Simulation summary

Ga3K [I-4m2]
functional: G0W0@r2SCAN (with r2SCAN's spin-orbit coupling added)
calculated min. direct gap (G0W0, incl. SOC): 0.73 eV
calculated energy of the minimum direct gap above E_g in G₀W₀ with SO coupling: 0.13 eV

CaCuN [P4/mmm]
functional: r²SCAN
E_f: -0.57 eV atom⁻¹

Cu2MgGeSe4 [I-4]
functional: the Wannier-Mott model (on r2SCAN's masses and permittivity)
effective Bohr radius of the Mott-Wannier exciton: 67.0 Å
Wannier–Mott exciton Rydberg energy Ry*: 0.011 eV

SnIn2ZnN4 [Pmn21]
functional: r²SCAN
calculated VBM–CBM gap: 0.27 eV

BiSrBaSb2 [Imm2]
functional: linear response in PBEsol
λ_ep: 1.12

RuLuB2 [Pnma]
functional: r²SCAN
crystallographic density D_x: 10.42 g cm⁻³
E_hull (compound itself excluded from the hull): -13 meV per atom
E_coh per atom: 6.46 eV atom⁻¹
density of states at the Fermi level: 0.58 per eV per atom

AgYS2 [I41md]
functional: r2SCAN+rVV10
calculated smallest direct band-gap energy E_g,dir: 2.63 eV

BaBr2 [P-3m1]
functional: the Bethe-Salpeter equation (on r2SCAN's bands)
lowest singlet exciton binding energy from the Bethe–Salpeter equation: 0.702 eV
exciton singlet–triplet splitting: 164.6 meV

SnIn2Pt5Pd4 [P4/mmm]
functional: r2SCAN, from the optical spectrum
Drude plasma energy ħω_p: 3.64 eV

WNbKO6 [R3m]
functional: r2SCAN, static, by perturbation theory
static powder d_eff: 22.38 pm/V
static SHG d_max (parallel polarizations): 29.34 pm/V

Sc2TcSi [Fm-3m]
functional: r²SCAN
crystallographic density D_x: 5.30 g cm⁻³
E_hull (compound itself excluded from the hull): 152 meV per atom
E_coh per atom: 5.24 eV atom⁻¹
density of states at the Fermi level: 0.48 per eV per atom

Al2K2As2O7 [P3]
functional: HSE
calculated smallest direct band-gap energy E_g,dir: 5.42 eV

ZrBi2Cs2O6 [R-3]
functional: r²SCAN
crystallographic density D_x: 6.31 g cm⁻³
E_coh per atom: 4.60 eV atom⁻¹

MgWO4 [Cmcm]
functional: r²SCAN
E_f: -2.60 eV atom⁻¹
experiment: MgWO4 (P2/c): formation enthalpy -345.2 kcal/mol (298 K)

RhBaH2 [P3121]
functional: r2SCAN+rVV10
volume: 14.7 A^3/atom

CaI2 (calcium iodide) [P-3m1]
functional: r²SCAN
electron effective mass for density of states calculations: 2.32 m_e
effective electron mass m_n* in the direction of lowest mass: 0.56 m_e
heaviest principal electron mass: 3.06 m_e
energy of the next band above the CBM at the same k-point, relative to the CBM: 1.89 eV
hole DOS mass: 1.13 m_e
minimum eigenvalue of the hole effective-mass tensor: 0.43 m_e